Q: What does PBEsol ΔSCF on r2SCAN+rVV10 geometries give for a C atom (bonded to 3 H and C) of intact adsorbed EtCOOH on bare Mo(110) (coverage 0.89 per nm²) (remark: its lab check passed, but had no case like this)?
A: The C 1s core-level binding energy (CLBE, Fermi-level reference, aligned to one measured peak) is 284.67 eV.

Task: estimate the HSE06 on r2SCAN+rVV10 geometries result for Ce-doped polar orthorhombic HfO2 (Pca2₁) with Ce on 6.25% of cation sites (in-plane lattice fixed to the polar phase's (111) plane at +1% biaxial strain, most stable orientation of this phase, one Hf30Ce2O64 special quasirandom structure) (remark: not checked against measurements).
Answer: film energy relative to the polar orthorhombic phase (Pca2_1) film 0.0 meV per formula unit

Q: What does DFT (r2SCAN) give for an In atom (bonded to 6 O at 2.14 to 2.29 Å) in amorphous InGaZnO4 of low density (4.75 g/cm³) (defect-free, quenched sample 8) (remark: such values missed their lab check, which had only other elements; a learned potential made the glass; the sign means little, as η is near 1)?
A: The C_Q(¹¹⁵In) is -136 MHz and the quadrupolar asymmetry parameter ηQ is 0.99.

Q: What does HSE06+rVV10 on r2SCAN+rVV10 geometries give for one Hf atom on free-standing monolayer h-BN with a four-atom hole (one N and its three neighbours) whose 6 rim atoms each carry one H (remark: not checked against measurements; a trap on the path costs more to leave)?
A: The penetration barrier through the sheet from the landing site is 1.33 eV.

Task: estimate the hybrid DFT (HSE06) result for Ge on Zr's site in monoclinic ZrO2 (P21/c) (net spin 1 μB at charge -1 and 0 μB at charge -2) (remark: one charge is never the lowest (negative U); the host also self-traps holes; such energies were too low in their lab check).
Answer: vertical photoluminescence energy for hole capture at charge -2 2.34 eV and vertical optical transition energy for hole ionization at q = -1 4.61 eV

Task: estimate the LAK + Boltzmann transport with a constant mean free path result for D022 VNi3 (I4/mmm) (r2SCAN structure) (remark: the same calculation in r2SCAN missed its lab check).
Answer: effective carrier density derived from the magnitude of the averaged Hall coefficient at 295 K 7.24 ×10²² cm⁻³ and μH(295 K) per nm of mean free path 0.696 cm²/Vs

Task: estimate the transition-state theory on optB88-vdW//r2SCAN+rVV10 result for the reaction [C2H3O2]* + AlMe2(OiPr) → Me* + [C2H3O2]AlMe(OiPr)* (AlMe2(OiPr) = isopropoxodimethylaluminium) at a full inhibitor layer of acetic acid (bound by AcOH → C2H3O2* + ½ H2; 6.7 per nm²) on Cu(111) (clean surface) (1.48 nm² periodic slab, gas held at 10 Pa) (remark: not checked against measurements; from a constrained structure, not a true saddle; with estimated vibrations).
Answer: Arrhenius parameter Ea for the rate constant from the adsorbed state at 250 °C 0.69 eV, decadic logarithm of the rate coefficient in s⁻¹ for reaction out of the adsorbed state at 250 °C 6.4 and log10 γ (γ = reaction probability per collision) at 250 °C -6.1

Q: What does optB88-vdW//r2SCAN+rVV10 give for Mo(C6H6)2 adsorbed on a full inhibitor layer of aniline (bound by aniline → C6H6N* + ½ H2; 4.5 per nm²) on bare TiN(100) (1.78 nm² cell) (remark: not checked against measurements; a structure isn't fully relaxed)?
A: The molecular ΔE_ads (negative for binding) is -0.73 eV.

Q: What does CCSD(T)//PBE0-D3(BJ) give for the gas-phase reaction InBr3(C2H4) → InBr3 + C2H4?
A: The DH_298 (bond dissociation enthalpy) is 47.1 kJ mol⁻¹.

Task: estimate the r2SCAN+rVV10 result for t-phase HfO2 (space group P42/nmc) (in-plane lattice fixed to the polar phase's (011) plane at +2% biaxial strain, most stable orientation of this phase) (remark: the tetragonal cell is distorted, and is tetragonal only on average).
Answer: average QTAIM atomic charge of Hf 2.73 e and average QTAIM atomic charge of O -1.37 e

Task: estimate the r2SCAN on PBEsol geometries result for randomly placed S atoms on N sites in Ta2N (P-3m1) (12.1 per 100 lattice sites, or 36% of the N sites).
Answer: density of states at the Fermi level 0.48 states/(eV atom)

Task: estimate the r2SCAN+rVV10 with HSE06 band edges result for a B_Te center in 2H-molybdenum ditelluride (P6_3/mmc).
Answer: 0–0 transition energy for electron capture starting from charge state 0 0.75 eV, lattice relaxation energy for electron capture by the 0 charge state 0.10 eV, average phonon energy for electron capture in charge state 0 38 meV, lower bound on the Huang–Rhys factor S for electron capture in charge state 0 2.7, classical electron capture barrier ΔEb (initial charge 0) 0.98 eV and 300 K emission peak width (FWHM) for capture of a CBM electron by the 0 charge state 0.19 eV